Within AM05, the (010) orthorhombic ZnTi$_2$Ge$_3$ surface in Amm2 (3.7 Å thick) (remark: doubtful: it includes the strain energy of another functional's geometry) is found to have a surface energy of 1.9 J/m2.
the (100) orthorhombic Cu$_2$La$_2$O$_5$ surface in Pbam (10.8 Å thick) was studied in HSE03 (remark: doubtful: it includes the strain energy of another functional's geometry), where its surface energy equals 1.4 J/m2.
the (010) monoclinic TiMn$_2$Se$_4$ surface in Cm (5.2 Å thick) was studied in r²SCAN, where its surface energy equals 0.5 J/m2.
the (11$\bar{2}$0) rhombohedral SnPd$_4$Sc$_2$Mg surface in R$\bar{3}$m (4.6 Å thick) was studied in r²SCAN, where its surface energy equals 1.2 J/m2.
Within r²SCAN+D3(BJ)-ATM, the (010) monoclinic In$_2$B$_2$PAs$_3$ surface in Cm (7.5 Å thick) is found to have a surface energy of 0.4 J/m2.
Within r²SCAN, the (110) tetragonal Cu$_7$Ag$_3$ surface in P4/mmm (8.0 Å thick) is found to have a surface energy of 1.4 J/m2.
Within HSE06, the (11$\bar{2}$0) rhombohedral Al$_2$ScYN$_4$ surface in R3m (4.7 Å thick) is found to have a surface energy of 2.4 J/m2.
The (001) surface of MnSe2O5 in C2/c (7.6 Å film) was studied in PBEsol, where its surface energy equals 0.2 J/m2.